First-principles data

Task: estimate the HSE result for ilmenite-type manganese metagermanate.
Answer: calculated energy band gap 3.44 eV

Task: estimate the r²SCANh result for TiCoBi (space group F-43m).
Answer: calculated energy band gap 1.41 eV